Calculated properties

| compound | system | functional | remark | binding energy of occupied level 25 (counted from the highest, with levels of like energy grouped) [eV] | binding energy of occupied level 26 (counted from the highest, with levels of like energy grouped) [eV] | binding energy of occupied level 27 (counted from the highest, with levels of like energy grouped) [eV] | binding energy of occupied level 28 (counted from the highest, with levels of like energy grouped) [eV] | binding energy of occupied level 29 (counted from the highest, with levels of like energy grouped) [eV] | binding energy of occupied level 30 (counted from the highest, with levels of like energy grouped) [eV] |
|---|---|---|---|---|---|---|---|---|---|
| gaseous Fe(cod) | name: (1,5-cyclooctadiene)iron | G0W0@ωB97X-D3(BJ)//ωB97X-D3(BJ) | not checked against measurements; spin-contaminated | 16.0 | 16.8 | 17.7 | 19.1 | 21.0 | 21.6 |
| gaseous Ni(iPr-amd) | name: (N,N'-diisopropylacetamidinato)nickel | G0W0@ωB97X-D3(BJ)//ωB97X-D3(BJ) | not checked against measurements | 14.1 | 14.4 | 15.0 | 15.7 | 16.4 | 17.0 |